HSE06-D3(BJ)//r2SCAN+rVV10 run on Cl-covered Si0.5Ge0.5(100) surface (2×1, 1 Cl on each dimer atom), etch step H(g) → H (on the site's neighbour Si), with none of the surface's bonds parted (the first reaction of H• near the Si-Si back bond of (*Si)2SiCl2; once the site has reacted with 1 Cl2), near the site: one Si that starts bonded to Si at 2.33, Si at 2.35, Si at 2.35 and Ge at 2.41 Å, 1.22 nm² cell (remark: not checked against measurements; includes the strain of a crowded layer; one random arrangement of the alloy) finished: adsorption energy before reaction (negative if bound) = -0.03 eV, reaction energy (from the separated reactants to the product) = -0.68 eV